[GGA-PBEsol] Al1 B1 N2 (R3m, rhombohedral), biaxially strained by -0.8% in the (0001) plane: lattice strain Δd/d0 of the (0001) planes = 0.240 %
[r²SCAN] hexagonal lanthanum oxysulfide, biaxially strained by +0.8% in the (0001) plane: lattice strain Δd/d0 of the (0001) planes = -0.689 %
[GGA-PBEsol] hcp rhenium (P63/mmc, hexagonal), biaxially strained by -1.2% in the (0001) plane: lattice strain Δd/d0 of the (0001) planes = 0.735 %
[GGA-PBEsol] S1 Se1 Zn2 (P3m1, trigonal), biaxially strained by +1.6% in the (0001) plane: lattice strain Δd/d0 of the (0001) planes = -0.980 %
[GGA-PBEsol] 3R-cuprous aluminate, biaxially strained by +1% in the (0001) plane (remark: doubtful): lattice strain Δd/d0 of the (0001) planes = -0.341 %
[GGA-PBEsol] Al1 Ge1 H1 Sr1 (P3m1, trigonal), biaxially strained by -1% in the (0001) plane: lattice strain Δd/d0 of the (0001) planes = 0.776 %
[GGA-PBEsol] Os (P63/mmc), +1.6% biaxial strain in the (0001) plane: lattice strain Δd/d0 of the (0001) planes = -0.856 %
[GGA-PBEsol] C2 Hf1 Si1 (P3m1, trigonal), biaxially strained by -0.8% in the (0001) plane: lattice strain Δd/d0 of the (0001) planes = 0.869 %
[GGA-PBEsol] ZnGeN2 (zinc germanium nitride) (R-3m, rhombohedral), biaxially strained by +0.5% in the (0001) plane: lattice strain Δd/d0 of the (0001) planes = -0.224 %
[GGA-PBEsol] AlB2-type yttrium diboride (P6/mmm, hexagonal), biaxially strained by -2.4% in the (0001) plane: lattice strain Δd/d0 of the (0001) planes = 1.228 %
[GGA-PBEsol] Ba1 Mg2 Sb2 (P-3m1, trigonal), biaxially strained by -1.6% in the (0001) plane: lattice strain Δd/d0 of the (0001) planes = 1.075 %
[r²SCAN] rhombohedral germanium telluride, biaxially strained by +1.2% in the (0001) plane: lattice strain Δd/d0 of the (0001) planes = -1.220 %
[GGA-PBEsol] alpha-quartz SiO2 (P3121), -1% biaxial strain in the (0001) plane: lattice strain Δd/d0 of the (0001) planes = 0.203 %
[GGA-PBEsol] NaTlO2 (R-3m), -1% biaxial strain in the (0001) plane: lattice strain Δd/d0 of the (0001) planes = 0.762 %
[GGA-PBEsol] Na1 Se2 Y1 (R-3m, rhombohedral), biaxially strained by -2.4% in the (0001) plane: lattice strain Δd/d0 of the (0001) planes = 1.882 %
[GGA-PBEsol] Au1 Ge1 Sc1 (P63mc, hexagonal), biaxially strained by +0.5% in the (0001) plane: lattice strain Δd/d0 of the (0001) planes = -0.373 %
[GGA-PBEsol] nickeline (nickel arsenide) (P63/mmc, hexagonal), biaxially strained by -2% in the (0001) plane: lattice strain Δd/d0 of the (0001) planes = 2.056 %
[GGA-PBEsol] 4H hexagonal silver, biaxially strained by -3% in the (0001) plane: lattice strain Δd/d0 of the (0001) planes = 2.288 %
[GGA-PBEsol] ScGaN2 (P3m1), +1% biaxial strain in the (0001) plane: lattice strain Δd/d0 of the (0001) planes = -1.306 %
[GGA-PBEsol] A7 antimony, biaxially strained by +2% in the (0001) plane: lattice strain Δd/d0 of the (0001) planes = -2.096 %
[GGA-PBEsol] hexagonal gallium nitride, biaxially strained by -2.25% in the (0001) plane (remark: doubtful): lattice strain Δd/d0 of the (0001) planes = 1.153 %
[r²SCAN] Ge3 Si1 (P3m1, trigonal), biaxially strained by -1.5% in the (0001) plane: lattice strain Δd/d0 of the (0001) planes = 0.387 %
[GGA-PBEsol] Ge1 Si3 (P3m1, trigonal), biaxially strained by -0.8% in the (0001) plane: lattice strain Δd/d0 of the (0001) planes = 0.287 %
[rev-vdW-DF2] BN (P-6m2), +1.5% biaxial strain in the (0001) plane: lattice strain Δd/d0 of the (0001) planes = 0.032 %